Calculated properties

gas-phase oxidative addition Ru(tmm)(CO)2 + CH3CH2I → Ru(C2H5)(tmm)I(CO)2, tmm: trimethylenemethane
functional: PBE0-D3(BJ)//ωB97X-D3(BJ)
remark: the same calculation in ωB97M-V missed its lab check on transition metals' reaction enthalpies; a species has a lower, rearranged form
H(products) − H(reactants) at 298 K: -37.2 kJ/mol

gas-phase reaction Zr(vinyl)(OMe)3 → ZrH(OMe)3 + C2H2
functional: CCSD(T)//PBE0-D3(BJ)
remark: not checked against measurements
molar enthalpy of reaction, Δ_rH_m, at 298 K: 171.8 kJ/mol